With HSEsol, we obtain for LiRhSe2 (No. 166) a calculated band gap of 1.5 eV.

With DFT-PBEsol, we obtain for ZnLaRu2Ge2 (No. 99) (remark: without LO-TO splitting) a top optical phonon of 287 cm-1.

With DFT-PBEsol, we obtain for CuGa3P2Se2 (P-4m2) a volume of 21 Å³/atom.

Calculations on K2TaNbO6 (Imm2) (+1% biaxial strain in the (010) plane) with DFT-PBEsol yield a volume of 13 Å³/atom.

With MACE-MPA-0 (machine-learned potential), we obtain for Fe2AlSi (No. 123) an elastic constant C44 of 149.2 GPa, a Poisson's ratio (Hill average) of 0.260, a longitudinal speed of sound in a polycrystal of 7.901 km/s, a transverse speed of sound in a polycrystal of 4.502 km/s and an elastic Debye temperature of 672.9 K.

With r2SCAN+SOC, we obtain for Nb6C2ON3 (No. 8) (-1.2% isotropic strain within the (001) plane) a volume of 12 Å³/atom.

Calculations on BaS2O6 (No. 146) with r2SCAN+D3(BJ) yield a calculated band gap of 6.0 eV.

With DFT-r2SCAN, we obtain for In2SeCl4 (No. 139) a calculated band gap of 1.6 eV.